Calculated properties

r²SCAN gives Au₃AlO₄ (space group P-1) a bulk modulus of 141 GPa. r²SCAN gives LuMgFe₄Si₄ (space group P4/mmm) a bulk modulus of 124 GPa. r²SCAN predicts that BaLa₂SnTe₂ (space group C2/c) has a bulk modulus of 40 GPa. r²SCAN predicts that Hf₂Mn₄AuGa₂C₃ (space group Cmcm) has a bulk modulus of 108 GPa. r²SCAN+U+rVV10 predicts that vanadium pentoxide (space group Pnma) has a bulk modulus of 53 GPa. In experiments on V2O5 (Pmmn), the bulk modulus is 50 GPa. r²SCAN predicts that BiBeRuO₅ (space group P-1) has a bulk modulus of 136 GPa. GGA-PBEsol predicts that Ti₆Cr₆Ge₃SiSb₂ (space group P-6) has a bulk modulus of 159 GPa. r²SCAN+U gives SrGdMnRhO₆ (space group P2₁) a bulk modulus of 179 GPa. r²SCAN+U gives KMn₂F₆ (space group Fm-3m) a bulk modulus of 90 GPa. r²SCAN+D4 gives Bi4As2Se3 (space group P-3m1) a bulk modulus of 39 GPa. r²SCAN predicts that Fe₃Ge (space group Immm) has a bulk modulus of 151 GPa. r²SCAN+U predicts that Cr5VO10 (space group P1) has a bulk modulus of 209 GPa. r²SCAN+rVV10 predicts that Cd₂TeSe (space group Pna2₁) has a bulk modulus of 48 GPa. r²SCAN+rVV10 gives Li₂C₂O₄·6H₂O (space group P-1) a bulk modulus of 24 GPa. r²SCAN predicts that LuScVFe₃ (space group P2₁3) has a bulk modulus of 98 GPa. r²SCAN gives CuSO4·3H2O (space group Cc) a bulk modulus of 45 GPa.